First-principles data

compound  space group  method  K0 [GPa]
PtNiGeSi  Pmm2  SevenNet-0 (machine-learned potential)  194
TiCoSi  P4/nmm  BEEF-vdW  171